HISS+SOC gives the (001) surface of YRuO4 (P21/c) (7.2 Å film) (remark: doubtful: it includes the strain energy of another functional's geometry) a specific surface energy of 1.2 J/m2. HISS gives manganese(II) fluorosulfate (#147) a computed band gap E_g of 7.3 eV. DFT-PBEsol predicts that Cu substituting for Si in ilmenite-type ZnSiO3 (R-3) (1 in 8) has a total magnetization of the cell of 1 μB and a maximum atom-resolved spin moment of 0.451 μB. PET-OMat-S (machine-learned potential) predicts that Y2OsNiGe4 (#6) has an average volume per atom of 19 Å^3/atom. PET-OMat-S (machine-learned potential) gives a neutral vacant niobium site (Va_Nb) in NbWS3Te (#6) (36-atom supercell, referenced to the pure elements) (remark: doubtful: it includes the strain energy of another functional's geometry) a formation energy of 5.9 eV. PET-OMat-S (machine-learned potential) predicts that the (110) surface of Ta3Mo3C4 (#99) (film thickness 4.4 Å) has a specific surface energy of 1.6 J/m2. mBEEF gives Nb3CoRu2Si3 (#38) (remark: doubtful: it includes the strain energy of another functional's geometry) a formation energy referenced to the P-62m phases of NbRuSi and NbCoSi of 4.080 meV/atom. PBEsol+DMFT predicts that CaV3O8 (#12) has a largest long-lived d-shell local moment in the paramagnetic state of 0.948 μB and a maximum short-time (τ = 0) d-shell moment of 1.531 μB. DFT-PBEsol gives a neutral vacant calcium site (Va_Ca) (10-fold site) in Ca2Zn2As3 (#2) (28-atom supercell, referenced to the pure elements) a formation energy of 3.8 eV. TM predicts that a cobalt atom occupying an arsenic lattice site (Co_As) in famatinite-type Cu3AsSe4 (substituted fraction x = 1/4) has an average DOS within approximately ±0.4 eV of the Fermi level of 0.478 states/eV per atom, a spin polarization around the Fermi energy of 3.87 %, a total magnetization of the cell of 1.125 μB and a maximum atom-resolved spin moment of 1.700 μB. rMS-RPBEl gives the (110) surface of Y8Al (#139) (film thickness 14.8 Å) (remark: doubtful: it includes the strain energy of another functional's geometry) a specific surface energy of 1.0 J/m2. DFT-HSE06 gives the (110) surface of chalcopyrite silver indium diselenide (#122) (film thickness 6.4 Å) a VBM depth below vacuum of 6.3 eV.